[HSEsol] Cs17Pr18AuS36 (cesium praseodymium gold sulfide) (Amm2): volume = 30.8 Å³ per atom
[r²SCAN+rVV10] Ca9 H18 O17 Te1 (Cm): volume = 11.8 Å³ per atom
[DFT (r2SCAN)] Ag1 Cu1 Pt1 Sb1 Sc3 Sn2 (P3m1): volume = 21.3 Å³ per atom
[DFT (r2SCAN)] PrOsSi (praseodymium osmium silicide) (P4/nmm): volume = 21.2 Å³ per atom